Al at the Ir(111)/β-Si3N4(0001) coincidence interface, one solute per 1.60 nm² of interface, lattice-matched at 25:3 surface cells with a 30° twist, mismatch strain of 3.2% and 3.2% taken up by Si3N4 by RPBE (remark: the same calculation in r2SCAN missed its lab check; an idealized interface, with no sites tried inside the Si3N4) => Δ(2γ_int) per solute atom in the Rice-Wang model, solute on the Ir fracture surface (negative = embrittling) 0.33 eV
otherwise H-covered Si(001)-2×1, reaction NH3(g) → NH2* + H* (dissociative adsorption) at the two atoms of one dimer (bare Ge and bare Ge), 2.36 nm² cell by ωB97M-V//r2SCAN+rVV10 with a CCSD(T) cluster correction (remark: r2SCAN+rVV10 missed its lab check on barriers) => barrier height referenced to the adsorbed state 1.31 eV, E_TS − E(separated reactants) 0.17 eV, energy barrier of the reverse step 1.45 eV
lone Ir adatom on 3% biaxially compressed Cu(100) by transition-state theory on RPBE with r2SCAN+rVV10's prefactor (remark: not checked against measurements; the prefactor is assumed, and may be tenfold off) => single-path rate of place exchange between adatom and surface atom at 25 °C 4.3 s⁻¹, single-path rate of place exchange between adatom and surface atom at 100 °C 1000 s⁻¹, single-path rate of place exchange between adatom and surface atom at 250 °C 530000 s⁻¹, single-path rate of place exchange between adatom and surface atom at 400 °C 1.7e+07 s⁻¹
bare (0001) surface of α-Al2O3, etch step (*Br)2(*O)3AlBr → the surface without it + AlBr3(g) (AlBr3 leaving; once the site has reacted with 3 HBr), lateral cell size: 1.37 nm² by rev-vdW-DF2//r2SCAN+rVV10 (remark: not checked against measurements; other bonds change too; the products lie above the transition state; the saddle covers only part of the step) => maximum energy increase from any state to any later state along the reaction path, counting desorption 5.52 eV
monoclinic hafnium oxide (P2_1/c), aluminum-for-hafnium substitution, defect charge -1, conc. 1E20 cm-3, w/o free-carrier scattering, directional avg. by PBEsol (partly with r2SCAN force constants) + T-matrix and Boltzmann transport (remark: the same calculation in r2SCAN missed its lab check on dopants that give free carriers; the defect's scattering is probably a little low; the host's anharmonic force constants fit less well than usual) => lattice thermal conductivity (LTC) at T = 200 K 16.9 W/(m K), lattice thermal conductivity (LTC) at T = 400 K 8.51 W/(m K), lattice thermal conductivity (LTC) at T = 600 K 5.89 W/(m K)
antifluorite AsRh2, no grain boundaries, completely diffuse surface scattering, orientation average by r2SCAN + SOC + a Boltzmann size-effect model (remark: not checked against measurements; its bulk resistivity comes from a calculation that missed its lab check) => electrical resistivity at T = 295 K for a square cross-section interconnect line with 5 nm width 24.3 μΩ cm, electrical resistivity at T = 295 K for a square cross-section interconnect line with 10 nm width 14.5 μΩ cm, electrical resistivity at T = 295 K for a square cross-section interconnect line with 20 nm width 9.43 μΩ cm, electrical resistivity at T = 295 K for a square cross-section interconnect line with 50 nm width 6.39 μΩ cm
low-cristobalite SiO2(101) carrying 4.9 single silanol (≡Si–OH) sites per nm², etch step (*O)3Sn(OH) + HF(g) + H2O(g) → (*O)3SnF + H2O(g) + H2O(g) (HF replacing OH, with H2O as the proton's relay; Sn in place of the reacting Si atom), lateral cell size: 1.63 nm² by r2SCAN+rVV10 => ZPE correction to the reaction energy (separated reactants → separated products) 0.00 eV
1H-WSe2 monolayer, free-standing, with two side-by-side Se vacancies in the upper Se plane and one Au atom by RPBE on r2SCAN+rVV10 geometries (remark: not checked against measurements) => top-to-bottom penetration barrier (E_b) from the as-landed adsorbed state 4.40 eV, penetration barrier from below, relative to the landing site 2.74 eV
post-reaction complex in the gas-phase reaction of Si(OCH3)3(CH2CH2CH3) with SiF(OSiH3)3 to give SiF(OCH3)2(CH2CH2CH3) and Si(OCH3)(OSiH3)3, singlet; second reactant: a molecular model of a fluoride; surface modeled: silica by ωB97X-D3(BJ) => S_rel (298 K, 1 bar, separated reactants as zero) -189.8 J/(mol K), Hirshfeld fragment charge (first reactant) 0.11 e
H at an interstitial site in amorphous In-Ga-Zn oxide (In:Ga:Zn = 2:1:3 at. ratio), number of atoms: 162, sample index: 5, Fermi level: CBM, reference: ½H2 by DFT-HSE06 (remark: a learned potential made the glass; not checked against measurements) => E_form (q = +1, most stable site) -1.38 eV, E_form at the most stable site (q = -1, hydride only for q = -1) 0.53 eV, formation energy at the energetically preferred site for a hydroxyl beside a pair of trapped electrons, net charge -1 0.35 eV
the reaction Ru(EtCp)2* → Ru(cyclo[C(CHCH3)CHCHCHCH])(EtCp)* + H* on Ru/Si-terminated CsCl-type RuSi(110) by r2SCAN+rVV10//rev-vdW-DF2 (remark: this method puts whole depositions too far uphill) => Δ_rE for separately adsorbed species 0.27 eV
gas-phase reaction Zr(MeCp)(OiPr)3 → Zr(MeCp)(OiPr)2 + OiPr by a collision-limit estimate on PBE0-D3(BJ) (remark: not checked against measurements) => maximum possible log10 k∞ at 200 °C, k∞ in s⁻¹ -28.2, maximum possible log10 k∞ at 300 °C, k∞ in s⁻¹ -19.7, maximum possible log10 k∞ at 400 °C, k∞ in s⁻¹ -13.8
gas-phase reaction BMe3(C2H4) → BMe3 + C2H4 by CCSD(T)//PBE0-D3(BJ) (remark: a ligand is only loosely held) => bond dissociation enthalpy (BDE) at 298 K 4.5 kJ mol⁻¹
polar Pca2₁ ZrO2 containing Er on 6.25% of cation sites together with compensating O-site vacancies on 1.56% of O sites, (001) film, 0% biaxial strain, Zr30Er2O63 SQS cell, single domain, axis 1 = long axis, axis 3 ∥ P (fluorite reference) by DFT-PBEsol (remark: not checked against measurements) => elastic constant C44 76 GPa, elastic constant C55 73 GPa, elastic constant C66 107 GPa
adsorbed CHF3 on β-Si3N4(0001) with surface densities of 6.0 nm⁻² OH and 6.0 nm⁻² NH, molecular adsorption, coverage 0.67 nm⁻² by r2SCAN+rVV10 (remark: the surface is metastable, as it has a lower form) => surface distortion energy 0.02 eV, E(adsorbate in adsorbed geometry) − E(relaxed free adsorbate) 0.01 eV, interaction energy (E_int) of the distorted fragments, adsorbate and surface -0.39 eV, E_c^nl contribution to E_ads -0.17 eV, zero-point energy change upon adsorption (ΔZPE) 0.02 eV, largest harmonic wavenumber of the adsorbed species 3140 cm-1
cubic In2LiRu (Fm-3m), r²SCAN geometry by DFT-PBEsol => ⟨v_F⟩ 7.13 ×10⁵ m/s
the gas-phase protolysis TiCpCl3 + HCOOH → Ti(HCOO)CpCl2 + HCl by ωB97M-V//ωB97X-D3(BJ) => κ_Eckart (highest TS, 100 °C) 1, κ_Eckart (highest TS, 200 °C) 1, κ_Eckart (highest TS, 300 °C) 1, κ_Eckart (highest TS, 400 °C) 1
aqueous-phase hydrolytic Si–Cl bond scission facilitated by NH3 in the Si(SiH3)3–Cl cluster representing a halogen-etched Si surface, 1 M etchant, 3 more waters treated explicitly, associative channel by ωB97M-V/SMD//B3LYP-D4 (remark: this method missed its lab check; rough, as its top isn't a saddle) => ΔG‡(25 °C, largest rise from reactants or any earlier minimum) 29.4 kJ mol⁻¹, log10(k_Eyring/s⁻¹) per bond at 25 °C with 1 mol/L etchant 7.6, log_10 of the per-bond second-order Eyring rate constant (M⁻¹ s⁻¹) at 25 °C in the dilute limit 7.6
the gas-phase reaction SnH2Me2 → SnH2Me + Me by a collision-limit estimate on ωB97M(2)//PBE0-D3(BJ) (remark: not checked against measurements) => maximum possible log10 k∞ at 200 °C, k∞ in s⁻¹ -14.2, maximum possible log10 k∞ at 300 °C, k∞ in s⁻¹ -8.5, maximum possible log10 k∞ at 400 °C, k∞ in s⁻¹ -4.5
CHC* → CH* + C* on N-precovered Ru(0001) (3.9 N/nm²), periodic surface cell of 1.02 square nanometres by r2SCAN+rVV10//rev-vdW-DF2 (remark: not checked against measurements; the layer rearranges into a higher form than its reference, and a lower one may exist; the search may have missed a lower arrangement of the layer) => Δ_rE for separately adsorbed species 0.33 eV
amorphous InGaZnO4 of low density (5.53 g/cm³), O atom (neighbours Ga at 1.86 Å (which has 4 O), Zn at 2.03 Å (4 O), In at 2.14 Å (5 O), In at 2.38 Å (5 O); 2.5 Å from the defect) at interstitial H (charge -1; as H on metal; nearest metals In at 1.8 Å, In at 2.0 Å, In at 3.3 Å, Zn at 3.4 Å and Ga at 3.4 Å) by DFT-r2SCAN (remark: such values missed their lab check; a learned potential made the glass; usually not the lowest form at this charge) => C_Q (e²qQ/h) of ¹⁷O 3.87 MHz, η_Q 0.26
RuAl(110) (clean surface), surface Al atom (bonded to 6 Ru and 2 Al, and to O of the adsorbate; level with the adsorbate-free surface's top heavy atom) beside reacted MoO2Cl2 (split into Cl2MoO (on Al and Ru) and O (on Al and Ru)), surface concentration Γ = 1.00 nm⁻² by RPBE ΔSCF on r2SCAN+rVV10 geometries (remark: its lab check passed, but had no case like this; its calibration, in a metal, may not carry over; other products may be lower) => binding energy of the Al 2p3/2 photoemission line (zero at the Fermi level, calibrated using one measured line) 72.14 eV
amorphous TiO2 with 4.1 OH per nm², reaction MoCl5 → MoCl4* + Cl* at a full inhibitor layer of trimethoxy(propyl)silane (bound by Si(nPr)(OMe)3 + H* → SiC5H13O2* + CH4O; 2.0 per nm²), 1.46 nm² cell, gas at 10 Pa by transition-state theory on r2SCAN+rVV10 (remark: not checked against measurements; from a constrained structure, not a true saddle; one patch of a glass that a learned potential made; the product can fall back, so it assumes a further step that takes 1 s; the true top may be higher; with estimated vibrations) => log10 of the site-normalised net rate (s⁻¹) at 250 °C, parallel reactions not considered -0.7, log10 of the site-normalised net rate (s⁻¹) at 400 °C, parallel reactions not considered -3.7, log10 of the site-normalised net rate (s⁻¹) at 550 °C, parallel reactions not considered -5.6
Ruddlesden-Popper Sr2TiO4 with 2 Al for Ti and 1 O vacancy in 4 formula units, lowest arrangement found, stress-free, space group Cmmm, the ideal Ruddlesden-Popper cell's axes a ≤ b, single domain at 0 K and fixed strain by DFT-PBEsol (remark: the same calculation in r2SCAN+rVV10 missed its lab check) => average static dielectric constant 37.0, a-axis static dielectric constant 48.2, static κ along the b axis 49.0, static dielectric constant along c 14.0
clean (100)-oriented TiN surface, MoCl5 adsorbed on a full inhibitor layer of butylphosphonic acid (bound by BuPO3H2 → PC4H10O3* + ½ H2; 5.6 per nm²), less one molecule per cell,, 1.78 nm² periodic slab model by r2SCAN+rVV10 (remark: not checked against measurements; the adsorbed precursor is ionized, so this holds only at about one per cell) => non-dissociative adsorption energy (negative if bound) -1.73 eV
bare TiN(100) versus amorphous SiO2 with 4.1 OH per nm², initial uptake of WF6 after the inhibitor (dimethylamino)trimethylsilane (100 Pa; a full layer wherever it stays), under 10 Pa of precursor by transition-state theory on r2SCAN+rVV10 (no better than guessing on published processes) (remark: this method missed its lab check on sticking probabilities; first steps on ideal surfaces, not a film's selectivity; one patch of a glass that a learned potential made; the limits are for a further step that takes 1 s or no time; the slab has a lower form; this approach missed its lab check on selectivity) => lower limit of log10(uptake rate on TiN(100) / uptake rate on SiO2) at 250 °C 9.7, upper estimate of the log10 relative uptake rate, TiN (100) versus SiO2, at 250 °C 16.7
the aqueous cleavage of the B-O bond of B(OH)2-OSi(OH)3 (a cluster model of borosilicate glass) by water (helped by HF), 3 further explicit waters, etchant at 1 mol/L, associative path by r2SCAN-D4/SMD//B3LYP-D4 (remark: this method missed its lab check; the change with temperature is unreliable) => log10(k_Eyring/s⁻¹) per bond at 80 °C with 1 mol/L etchant 4.6
the reaction CH2NH* → CH2* + NH* on Ni-terminated δ-Ni2Si(100) (axes b < a < c) by optB88-vdW//rev-vdW-DF2 (remark: not checked against measurements) => Δ_rE for separately adsorbed species 0.19 eV
SiH4 adsorbed on Ni/Si-terminated NiSi(111) precovered with 1.9 (Cp) per nm², 1.54 nm² cell by optB88-vdW//rev-vdW-DF2 (remark: the same calculation in rev-vdW-DF2 missed its lab check on clean surfaces; the clean surface's cell may differ in width) => change in adsorbate binding energy from the clean surface (positive = weakened, negative = strengthened) -0.08 eV
3C-SiC (F-43m), O on C's site, charge +2, no free-carrier scattering, 1e20 defects/cm³ by r2SCAN + T-matrix and Boltzmann transport (remark: this method missed its lab check on dopants that give free carriers; the defect's scattering is probably a little low) => avg. phonon-defect relaxation rate 1/τ_def (f = 2 THz) 0.17 ns⁻¹, avg. phonon-defect relaxation rate 1/τ_def (f = 3 THz) 1.1 ns⁻¹, avg. phonon-defect relaxation rate 1/τ_def (f = 4 THz) 6.2 ns⁻¹, avg. phonon-defect relaxation rate 1/τ_def (f = 6 THz) 270 ns⁻¹, avg. phonon-defect relaxation rate 1/τ_def (f = 8 THz) 49 ns⁻¹, avg. phonon-defect relaxation rate 1/τ_def (f = 12 THz) 60 ns⁻¹
fluorinated bixbyite Y2O3(111), with 3.1 F per nm², reaction Y* + 3 F* + 3 Hhfac(g) → Y vacancy + Y(hfac)3(g) + 3 HF(g) at a top Y atom (originally bonded to 3 O and 3 F), 1.94 nm² cell by RPBE//r2SCAN+rVV10 (remark: r2SCAN+rVV10 missed its lab check on which materials etch) => overall ΔE per removed atom 5.07 eV
an adlayer of EtCp on Ir(211), 1.09 nm² cell by rev-vdW-DF2 (remark: a forced packing, past saturation) => work function Φ at 3.7 nm⁻² 3.59 eV, Bader net charge per adsorbed species (mean) at 3.7/nm² -0.24 e